Mg4Sc3Ag (space group P4/mmm, no. 123), point defect Ti_Sc (14-fold site), 1/12 substitution by DFT-PBEsol => density of states within about 0.4 eV of the Fermi level 0.849 states/eV per atom, spin polarisation near the Fermi level 0.98 %, net spin moment of the cell 0.207 μB, largest spin moment on one atom 0.726 μB
AgAu5Cu (space group Imm2, no. 44) by DFT-HSE06 => density of states within about 0.4 eV of the Fermi level 0.224 states/eV per atom
Sc2HfRu3 (space group P-3m1, no. 164), point defect Ni_Ru (next to 1 Hf and 7 Sc), 1/18 substitution by DFT-HSE06 => density of states within about 0.4 eV of the Fermi level 0.397 states/eV per atom
La2Ni4AuSb3 (space group P-4m2, no. 115) by SOGGA => density of states within about 0.4 eV of the Fermi level 0.583 states/eV per atom
YIrSn (space group Pnma), Pd substituting for Ir, 1 in 8 by DFT-HSE06 => density of states within about 0.4 eV of the Fermi level 0.430 states/eV per atom
BaPd2GeAs (space group I4/mmm, no. 139) by r2SCAN-L => density of states within about 0.4 eV of the Fermi level 0.446 states/eV per atom
nickel(II) selenide (NiSe) (space group R-3m, no. 166) by optB88-vdW => density of states within about 0.4 eV of the Fermi level 0.768 states/eV per atom
Ir2CuZn5 (space group I4/mmm, no. 139), point defect Cd_Zn (next to 2 Cu, 4 Ir and 6 Zn), 1/20 substitution by DFT-HSE06 => density of states within about 0.4 eV of the Fermi level 0.274 states/eV per atom
La3AuAl3Si2 (space group P31m, no. 157), neutral point defect La_Al, simulation box of 27 atoms by DFT-PBEsol => density of states within about 0.4 eV of the Fermi level 0.547 states/eV per atom
Li3SrNb4O12 (space group Im-3), N substituting for O, 1 in 24 by DFT-HSE06 => density of states within about 0.4 eV of the Fermi level 0.099 states/eV per atom
Pt4Cu2Al9 (space group P3m1, no. 156), neutral point defect Vac_Pt (site 1 of 4), simulation box of 45 atoms by DFT-HSE06 => density of states within about 0.4 eV of the Fermi level 0.166 states/eV per atom
BaCu3S3 (space group R-3, no. 148) by DFT-HSE06 => density of states within about 0.4 eV of the Fermi level 0.471 states/eV per atom
L12 TiPt3 (space group Pm-3m), Ag substituting for Ti, 1 in 8 by DFT-HSE06 (remark: doubtful) => density of states within about 0.4 eV of the Fermi level 0.320 states/eV per atom
IrRh6Co7 (space group P3m1, no. 156), point defect Cu_Co (site 7 of 7), 4.76% Cu doping by DFT (LDA) => density of states within about 0.4 eV of the Fermi level 1.348 states/eV per atom, spin polarisation near the Fermi level -4.08 %, net spin moment of the cell 36.33 μB, largest spin moment on one atom 1.655 μB
ScPd5Te (space group P4/mmm, no. 123) by DFT (LDA) => density of states within about 0.4 eV of the Fermi level 0.388 states/eV per atom
KCu4S3 (space group P4/mmm, no. 123) by DFT-HSE06 => density of states within about 0.4 eV of the Fermi level 0.337 states/eV per atom
ZrNiAuAl (space group P-6m2), neutral Zr vacancy (8-fold site), 32-atom cell by r2SCAN+SOC => density of states within about 0.4 eV of the Fermi level 0.470 states/eV per atom
TaNb2MoSe8 (space group Pmm2, no. 25), neutral point defect Mo_Se (site 4 of 4), simulation box of 24 atoms by rev-vdW-DF2 => density of states within about 0.4 eV of the Fermi level 0.516 states/eV per atom
GaAl6P3As4 (space group P-1, no. 2), neutral point defect Vac_As (next to 4 Al and 2 Ga), simulation box of 28 atoms by PBEsol+D3(BJ) => density of states within about 0.4 eV of the Fermi level 0.251 states/eV per atom
NbSn3S7Se (space group P3m1, no. 156), point defect Ga_Sn (site 3 of 3), 1/9 substitution by rVV10 => density of states within about 0.4 eV of the Fermi level 0.440 states/eV per atom
HfNi2Si2 (space group I4/mmm), Ge substituting for Ni, 1 in 10 by DFT-r2SCAN => density of states within about 0.4 eV of the Fermi level 0.381 states/eV per atom
AgAl4 (space group I4/m, no. 87), point defect Sn_Al (site 1 of 2), 1/32 substitution by optB88-vdW => density of states within about 0.4 eV of the Fermi level 0.373 states/eV per atom
Pt9Cu3B5 (space group P-62m, no. 189), neutral point defect B_Pt (3-fold site), simulation box of 34 atoms by HISS => density of states within about 0.4 eV of the Fermi level 0.216 states/eV per atom
Sc3HfC2Sb2 (space group P3m1, no. 156) by DFT-HSE06 => density of states within about 0.4 eV of the Fermi level 0.377 states/eV per atom